First-principles data

At the DFT (r2SCAN) level, Zr2TiMoSe8 (space group C2/m) shows a density of electronic states g(E) within roughly 0.4 eV on either side of the Fermi level of 0.483 states/eV per atom.
At the DFT (r2SCAN) level, Ge23Se (space group P1) (middle impurity pair) (remark: doubtful: the cells may differ in a second way, such as a distortion that only some of them made, so their differences needn't come from the stated change) shows an E_int of the pair (< 0 for attraction) of -0.663 eV.
According to DFT (r2SCAN), a neutral Pt vacancy defect (Vac_Pt) in Pt3Te8 (space group R-3) (33 atoms/cell) has a density of electronic states g(E) within roughly 0.4 eV on either side of the Fermi level of 0.452 states/eV per atom.
At the LAK level, S incorporated on the Se sublattice (S_Se) (site 2 of 3) in Cd3Se2Te (space group Fdd2) (substitution level 1/8) (remark: doubtful: it includes the strain energy of another functional's geometry) shows a substitution energy of -0.17 eV.
At the DFT (PBEsol) level, Pb incorporated on the Na sublattice (Pb_Na) in juangodoyite Na2CuC2O6 (substitution level 1/8) shows a total magnetic moment per cell of 3 μB and a largest atomic spin magnetic moment of 0.533 μB.
According to SCAN+rVV10, a nanosheet of tin ditelluride (space group R-3m) (1L nanosheet) has a cleavage energy Ecl of 0.37 J m-2.
At the DFT (r2SCAN) level, chalcopyrite CuBSe2(110) surface (space group I-42d) (9.3 Å slab) shows a theoretical Eg (direct) of 1.398 eV.
At the DFT (PBEsol) level, Y5TeSe5 (space group C2/m) shows a Debye temperature (elastic) of 286.8 K.
According to DFT (r2SCAN), Fe incorporated on the Ni sublattice (Fe_Ni) (next to 2 Cr, 8 Ni and 2 Sb) in CrNi6Sb (space group P4/mmm) (substitution level 1/24) has a substitution energy of 0.50 eV.
According to BEEF-vdW, TaVW4 (space group P4/mmm) has a density of electronic states g(E) within roughly 0.2 eV on either side of the Fermi level of 0.430 states/eV per atom.
According to r2SCAN+SOC, Y6In2C (space group Fm-3m) has a density of electronic states g(E) within roughly 0.4 eV on either side of the Fermi level of 0.674 states/eV per atom.
According to SOGGA11-X, Ti incorporated on the Bi sublattice (Ti_Bi) in LaBiAl2O6 (space group R3) (substitution level 1/4) has a theoretical energy separation between the highest filled and lowest empty states of 5.917 eV, a total magnetic moment per cell of 1 μB and a largest atomic spin magnetic moment of 0.904 μB.
At the DFT (r2SCAN) level, Ba incorporated on the K sublattice (Ba_K) in orthorhombic potassium niobate (substitution level 1/6) shows a lattice parameter a of 4.014 angstrom, a unit cell dimension b of 5.675 angstrom, a lattice parameter c of 5.681 angstrom, an average of the 12 shortest interatomic distances from the doping site of 2.820 angstrom and a relative change in volume per atom of -0.572 %.
According to PET-OMat-S (machine-learned potential), LaPtSiGe (space group Amm2) has a bulk modulus B of 103 GPa.
At the hybrid DFT (HSE06) level, Ba3Ag2Sn2(010) surface (space group C2/m) (9.9 Å slab) shows a theoretical energy band gap of 0.00 eV.
According to vdW-DF2, HfPt8(100) surface (space group I4/mmm) (16.8 Å slab) has an E_vac − EF of 5.62 eV.
According to DFT (r2SCAN), B incorporated on the C sublattice (B_C) (9-fold site) in TiCrC (space group P-62m) (substitution level 1/9) has a lattice parameter a of 5.915 angstrom, a lattice parameter c of 3.049 angstrom, an average of the 9 shortest interatomic distances from the doping site of 2.344 angstrom and a relative change in volume per atom of 1.004 %.
At the hybrid DFT (HSE06) level, ordered CrTa0.5Nb0.5F6 (space group I4/mmm) shows a net spin moment of 0.25 μB/atom.
At the hybrid DFT (HSE06) level, NbCrGaC (space group P63mc) shows a density of electronic states g(E) within roughly 0.4 eV on either side of the Fermi level of 0.408 states/eV per atom.
According to r2SCAN-L, BeCdSe2(110) surface (space group Pmc21) (13.5 Å slab) has a theoretical energy band gap of 2.12 eV.
In the lab, undoped MgSiO3 (enstatite, Pbca) shows a band gap of 8.8 eV (300 K, normal-incidence specular reflectance). At the hybrid DFT (HSE06) level, Ta substituting for Mg in akimotoite (MgSiO3) (space group R-3) (1 in 8) shows a theoretical widest gap in the density of states around EF of 4.937 eV, a theoretical energy separation between the highest filled and lowest empty states of 2.529 eV, a total magnetic moment per cell of 3 μB and a largest atomic spin magnetic moment of 1.996 μB.
At the hybrid DFT (HSE06) level, Bi incorporated on the Si sublattice (Bi_Si) in orthorhombic barium orthosilicate (space group Pnma) (substitution level 1/4) shows a substitution energy of 8.82 eV.
At the DFT (PBEsol) level, Li incorporated on the Sc sublattice (Li_Sc) in wolframite-type scandium tantalate (substitution level 1/4) shows a largest atomic spin magnetic moment of 0.356 μB.
According to PET-MAD-S 1.6 (machine-learned potential), a neutral Ag-on-P antisite (Ag_P) (site 1 of 3) in Sr2AgCu3P4 (space group P-4m2) (30-atom supercell, elemental reference states) has a ΔEf of 0.22 eV.